At the r2SCAN level, Al2SiS (I-42d) shows an energy above the hull (EAH) of 77 meV atom⁻¹, a cohesive energy E_c of 4.14 eV atom⁻¹ and a theoretical density of 2.19 g/cm³.